Calculations on cubic C6Cs2LiMnN6 [Fm-3m, No. 225] with DFT (r2SCAN) yield an energy of formation of -0.21 eV per atom.